Calculated properties

orthorhombic Fe2NiPt2 (Imm2) by r2SCAN -> net magnetic moment μ 1.58 μB/atom
MnTe (P4/nmm) by r2SCAN+rVV10 -> crystal density 5.27 g/cm³, energy of cohesion 3.55 eV/atom [measured: MnTe (P63/mmc): cohesive energy 585 kJ/mol (heats of formation); MnTe (hexagonal, P63/mmc): density 6 g/cm³ (298 K)]